Calculated properties

[vdW-DF3-opt2] SrPdAgSi2 (100) in I-4m2, 4.3 Å thick (remark: doubtful: it includes the strain energy of another functional's geometry): surface formation energy = 1.09 J/m²
[HSE12] Fe2Pd8Ag (100) in C2/m, 19.8 Å thick (remark: doubtful: it includes the strain energy of another functional's geometry): surface formation energy = 1.65 J/m²
[hybrid DFT (HSE06)] SrMnTeO6 in P312, (11-20) surface, 5.1 Å film: surface formation energy = 1.12 J/m²
[hybrid DFT (HSE06)] TaVB3 in Cmcm, (001) surface, 9.1 Å film (remark: doubtful: it includes the strain energy of another functional's geometry): surface formation energy = 3.35 J/m²